Computed values

r2SCAN+U predicts that FeZr3F15 (R-3c, rhombohedral) has a rms displacement along one axis at 298 K (Fe) of 0.068 Å, a rms displacement along one axis at 298 K (Zr) of 0.060 Å and a rms displacement along one axis at 298 K (F) of 0.103 Å.

DFT (r2SCAN) predicts that CaAs2O6 (P-31m, trigonal) has a rms displacement along one axis at 298 K (Ca) of 0.079 Å, a rms displacement along one axis at 298 K (As) of 0.058 Å and a rms displacement along one axis at 298 K (O) of 0.074 Å.

r2SCAN+rVV10 gives HfS2 (R-3m, rhombohedral) a rms displacement along one axis at 298 K (Hf) of 0.101 Å and a rms displacement along one axis at 298 K (S) of 0.096 Å.

DFT (r2SCAN) gives CsCl-type SrS a rms displacement along one axis at 298 K (Sr) of 0.140 Å and a rms displacement along one axis at 298 K (S) of 0.118 Å.

r2SCAN+rVV10 predicts that Rb2MnCrS4 (Fddd, orthorhombic) has a rms displacement along one axis at 298 K (Rb) of 0.165 Å, a rms displacement along one axis at 298 K (Mn) of 0.137 Å, a rms displacement along one axis at 298 K (Cr) of 0.119 Å and a rms displacement along one axis at 298 K (S) of 0.143 Å.

DFT (r2SCAN) predicts that Hg2GeSiP4 (I-4) has a rms displacement along one axis at 298 K (Hg) of 0.127 Å, a rms displacement along one axis at 298 K (Ge) of 0.085 Å, a rms displacement along one axis at 298 K (Si) of 0.084 Å and a rms displacement along one axis at 298 K (P) of 0.091 Å.

r2SCAN+U predicts that SrMgCr(PO4)2 (P-1, triclinic) has a rms displacement along one axis at 298 K (Sr) of 0.090 Å, a rms displacement along one axis at 298 K (Mg) of 0.092 Å, a rms displacement along one axis at 298 K (Cr) of 0.076 Å, a rms displacement along one axis at 298 K (P) of 0.069 Å and a rms displacement along one axis at 298 K (O) of 0.092 Å.

DFT (r2SCAN) predicts that Ca2Si5N8 (Cc, monoclinic) has a rms displacement along one axis at 298 K (Ca) of 0.089 Å, a rms displacement along one axis at 298 K (Si) of 0.055 Å and a rms displacement along one axis at 298 K (N) of 0.072 Å.

DFT (r2SCAN) gives LaPdTl (P-62m, hexagonal) a rms displacement along one axis at 298 K (La) of 0.100 Å, a rms displacement along one axis at 298 K (Pd) of 0.112 Å and a rms displacement along one axis at 298 K (Tl) of 0.104 Å.

DFT (r2SCAN) predicts that Ba3TiSn2O9 (P-3m1, trigonal) has a rms displacement along one axis at 298 K (Ba) of 0.072 Å, a rms displacement along one axis at 298 K (Ti) of 0.061 Å, a rms displacement along one axis at 298 K (Sn) of 0.050 Å and a rms displacement along one axis at 298 K (O) of 0.081 Å.

r2SCAN+rVV10 predicts that AgPb2Br5 (C2/c, monoclinic) has a rms displacement along one axis at 298 K (Ag) of 0.199 Å, a rms displacement along one axis at 298 K (Pb) of 0.180 Å and a rms displacement along one axis at 298 K (Br) of 0.152 Å.

r2SCAN+rVV10 gives Ag2HgGeTe4 (I-4, tetragonal) a rms displacement along one axis at 298 K (Ag) of 0.198 Å, a rms displacement along one axis at 298 K (Hg) of 0.203 Å, a rms displacement along one axis at 298 K (Ge) of 0.123 Å and a rms displacement along one axis at 298 K (Te) of 0.149 Å.

DFT (r2SCAN) gives NaSr2PuO6 (P2_1/c, monoclinic) a rms displacement along one axis at 298 K (Na) of 0.100 Å, a rms displacement along one axis at 298 K (Sr) of 0.094 Å, a rms displacement along one axis at 298 K (Pu) of 0.067 Å and a rms displacement along one axis at 298 K (O) of 0.105 Å.

DFT (r2SCAN) predicts that InTaO4 (C2/m) has a rms displacement along one axis at 298 K (In) of 0.075 Å, a rms displacement along one axis at 298 K (Ta) of 0.069 Å and a rms displacement along one axis at 298 K (O) of 0.095 Å.

DFT (r2SCAN) predicts that CuAlCr4Se8 (F-43m, cubic) has a rms displacement along one axis at 298 K (Cu) of 0.104 Å, a rms displacement along one axis at 298 K (Al) of 0.084 Å, a rms displacement along one axis at 298 K (Cr) of 0.079 Å and a rms displacement along one axis at 298 K (Se) of 0.082 Å.

DFT (r2SCAN) predicts that HoIn3 (Pm-3m, cubic) has a rms displacement along one axis at 298 K (Ho) of 0.087 Å and a rms displacement along one axis at 298 K (In) of 0.100 Å.